Calculated properties

[SevenNet-l3i5 (machine-learned potential)] Co₂HfSi₂ (I4/mmm, tetragonal): formation energy = -0.8 eV per atom
[LDA] PdAuSn₈ (C222, orthorhombic) (remark: doubtful: it includes the strain energy of another functional's geometry): formation energy = -0.2 eV per atom